Calculated properties

GaNiPtTi in I-4m2, #119 by r²SCAN -> principal component of the electric field gradient at the titanium site 1.22 ×10²¹ V/m², EFG asymmetry parameter η at the Ti site 0.00, size of the Ti NMR quadrupolar coupling C_Q 7.29 MHz, max. NQR freq. (Ti) 1.56 MHz, principal component of the electric field gradient at the nickel site -4.28 ×10²¹ V/m², EFG asymmetry parameter η at the Ni site 0.00
MgPd9Te2 in P4/mmm by r²SCAN -> small-sphere absorption in water over the 400–700 nm range 15 μm²/μm³, small-sphere absorption in water over the 700–1350 nm range 3.9 μm²/μm³
B2W in Pmmn, #59 by r²SCAN -> mean Bader atomic volume of tungsten 12.9 Å3, mean Bader atomic volume of boron 7.9 Å3
CaNiIn in C2/m by r²SCAN -> small-sphere absorption in water over the 400–700 nm range 22 μm²/μm³, small-sphere absorption in water over the 700–1350 nm range 5.6 μm²/μm³
ordered MnAs0.75P0.25 in Pmm2, #25 by r²SCAN -> modulus of rigidity 47.3 GPa, Young's modulus E 116 GPa, Poisson's coefficient ν 0.23, crystallographic density D_x 5.90 g/cm³, modulus of hydrostatic compression 70.4 GPa, universal anisotropic index 0.31
Ba2Pt4Sb3Sr in P-4m2, #115 by r2SCAN+rVV10 -> reflectivity for light of wavelength 450 nm 38 %, reflectivity for light of wavelength 550 nm 43 %, reflectivity for light of wavelength 633 nm 51 %, reflectivity for light of wavelength 650 nm 52 %
KO2Y in P6_3/mmc, #194 by r²SCAN -> nearest-neighbour Y–O distance 2.30 Å, nearest-neighbour K–O distance 2.79 Å
AlMg3Pt2 in Fd-3m, #227 by r²SCAN -> mean Bader atomic volume of magnesium 6.9 Å3, mean Bader atomic volume of platinum 37.8 Å3, mean Bader atomic volume of aluminum 6.8 Å3
C13H8Co2MoO7 in P-1 by r2SCAN+rVV10 -> volume 11 Å3/atom
ordered SrIn0.5Ga1.5 in Cm, #8 by r²SCAN -> 4p orbital population per Ga atom (occupied states) 2.5, occupied Ga 4p band center relative to the Fermi level -2.70 eV
Br6InNiTl in P312, #149 by r2SCAN+U+rVV10 -> average net Bader charge per Tl atom 0.73 e, average net Bader charge per Ni atom 1.03 e, average net Bader charge per In atom 1.53 e, average net Bader charge per Br atom -0.55 e
K2Ho2PaSe6 in C2/m by r2SCAN+rVV10 -> E_form -1.9 eV per atom